{"compound": "TaPd14Cu", "space_group": "P4/mmm", "method": "DFT (r2SCAN)", "N(E) within ~0.4 eV of EF [states/eV per atom]": 0.949}
{"compound": "SnTe2(0001) surface", "space_group": "P-3m1", "system": "17.1 Å film", "method": "hybrid DFT (HSE06)", "N(E) within ~0.2 eV of EF [states/eV per atom]": 0.461}
{"compound": "Hf2Nb2CN2(1 0 0) surface", "space_group": "Imm2", "system": "8.8 Å film", "method": "DFT (r2SCAN)", "γ_surf [J m-2]": 1.76}
{"compound": "TaCoSi", "space_group": "F-43m", "system": "point defect Nb(Ta), 1 in 8", "method": "DFT-PBEsol", "ΔE_sub [eV]": -0.03}
{"compound": "FeSi2", "space_group": "P4/mmm", "system": "Ag substituting for Si, 1 in 16", "method": "hybrid DFT (HSE06)", "N(E) within ~0.4 eV of EF [states/eV per atom]": 0.141}
{"compound": "Ti3Pt3GeSi2", "space_group": "Imm2", "system": "neutral Ti vacancy (site 2 of 2), 36-atom cell", "method": "r2SCAN+rVV10", "total spin moment ms of the cell [μB]": 2, "max. atomic spin moment ms [μB]": 0.125}
{"compound": "Hf2ZrSnS8", "space_group": "C2/m", "system": "freestanding sheet, 1 layer", "method": "DFT (LDA)", "hole effective mass (harmonic mean over directions) [m_0]": 0.322}
{"compound": "La2CoPtGe4(0 1 0) surface", "space_group": "Amm2", "system": "8.6 Å film", "method": "DFT-PBEsol", "γ_surf [J m-2]": 1.34}
{"compound": "ZnWF6", "space_group": "R-3", "system": "point defect V(Zn)×, 32-atom cell", "method": "LDA+U", "N(E) within ~0.4 eV of EF [states/eV per atom]": 0.961}
{"compound": "La3Ga3Ge(0 1 0) surface", "space_group": "Imm2", "system": "6.6 Å film", "method": "DFT (r2SCAN)", "N(E) within ~0.2 eV of EF [states/eV per atom]": 0.912}
{"compound": "SrPd2Si2", "system": "slab model of the (100) surface, about 8 Å thick", "method": "DFT (r2SCAN)", "theoretical E_gap [eV]": 0.00}
{"compound": "Cu4ScInAl2S4Se4", "space_group": "C2", "method": "DFT-PBEsol", "average volume per atom [Å3/atom]": 20.9}
{"compound": "SrHgAs2O7", "space_group": "P-1", "system": "point defect Ag(Hg), 1 in 4", "method": "r2SCANh", "remark": "doubtful", "theoretical width of the largest electronic gap close to EF [eV]": 1.769}
{"compound": "Sr2MgAu4Ge3", "space_group": "P-4m2", "system": "Ag substituting for Au (site 1 of 3), 1 in 16", "method": "DFT (r2SCAN)", "N(E) within ~0.4 eV of EF [states/eV per atom]": 0.375}
{"compound": "Ti5Mo5Ge3Si3", "space_group": "Cm", "method": "DFT (r2SCAN)", "N(E) within ~0.4 eV of EF [states/eV per atom]": 0.529}
{"compound": "Mn5Co6Si", "space_group": "Immm", "method": "hybrid DFT (HSE06)", "total magnetic moment per atom [Bohr magnetons per atom]": 2.18}